Computed values

We ran r²SCAN+rVV10 on TiNi₈InGa₆ (P4/mmm) and found that its bulk elastic modulus is 176 GPa.
When KMnW₂O₈ (P1̄) is calculated with DFT (r2SCAN), the bulk elastic modulus is 78 GPa.
When Tm₆Ta₅C₁₁ (R3̄m) is calculated with DFT (r2SCAN), the bulk elastic modulus is 222 GPa.
We ran DFT (r2SCAN) on Ga₈Sn₃O₁₆ (P3̄m1) and found that its bulk elastic modulus is 42 GPa.
When SrZn₂ (Imma) is calculated with DFT (r2SCAN), the bulk elastic modulus is 40 GPa.
When lutetium oxyhydride (LuHO) (F4̄3m) is calculated with DFT (r2SCAN), the bulk elastic modulus is 146 GPa.
When LiPbGaF₆ (P3̄1c) is calculated with DFT (r2SCAN), the bulk elastic modulus is 64 GPa.
When Er₃Zn₄Si₄ (C2/m) is calculated with DFT (r2SCAN), the bulk elastic modulus is 85 GPa.